DFT results

compound	space group	case	theory	remark	result
hexagonal Re	P6_3/mmc	Nb substituting for Re at the I2 intrinsic stacking fault on (0001)	DFT (r2SCAN)	-	Q_Bader(Nb), site nearest the fault plane 1.18 e; nearest-neighbour distance of Nb at the site closest to the fault plane 2.785 Å; Bader charge on Nb in the bulk-like region far from the fault 1.18 e; Nb nearest-neighbour distance far from the fault plane 2.797 Å; ΔV_rel at a site remote from the fault plane 3.6 Å^3
IrAl	Pm-3m	Nb on Al's site	DFT (r2SCAN)	-	Nb Bader charge 1.60 e; Nb site moment, m(Nb) 0 μ_B; relaxation volume 8.5 Å^3; shortest niobium-iridium distance 2.63 Å; shortest niobium-aluminum distance 3.03 Å
monoclinic ZrO2	P2_1/c	pair made of C at the O position and Nb at the Zr position (C_O–Nb_Zr), charge +3, on the O site with 3 Zr at 2.05 to 2.16 Å, atom: Nb with 6 O at 1.96 to 2.29 Å and 1 C at 2.03 Å, part of the defect	DFT (r2SCAN)	-	ground-state q_Bader(Nb) 2.54 e
cubic NiAl	Pm-3m	Nb diffusion by exchange with a vacancy, on Al's site, paired with a vacancy of Al	DFT (r2SCAN)	in the lowest pair an atom of Ni has filled the Al vacancy and left its own site empty	Bader charge on Nb in the most stable configuration 1.15 e; m_Nb, lowest-energy state 0 μ_B; ground-state relaxation volume -1.0 Å^3; minimum Nb-Ni distance in the ground state 2.47 Å; minimum Nb-Al distance in the ground state 2.87 Å
Nb substituting for Zr in amorphous Zr41Si11N48	-	mean over sites	DFT (r2SCAN)	a learned potential made the glass	q_Bader(Nb) 1.97 e; volume assigned to niobium by Bader partitioning of the charge density 12.4 Å^3; m_Nb 0 μ_B; minimum interatomic distance to Nb 2.00 Å
ZrN	Fm-3m	Nb on Zr's site at the coherent twin boundary through the cations on (111)	DFT (r2SCAN)	-	Q_Bader(Nb), site nearest the fault plane 1.39 e; nearest-neighbour distance of Nb at the site closest to the fault plane 2.311 Å; Bader charge on Nb in the bulk-like region far from the fault 1.59 e; Nb nearest-neighbour distance far from the fault plane 2.302 Å; ΔV_rel at a site remote from the fault plane -2.7 Å^3
hexagonal MoP	P-6m2	Nb hopping between interstitial positions	DFT (r2SCAN)	-	Bader charge on Nb in the most stable configuration 1.29 e; m_Nb, lowest-energy state 0 μ_B; ground-state relaxation volume 28.3 Å^3; minimum Nb-P distance in the ground state 2.49 Å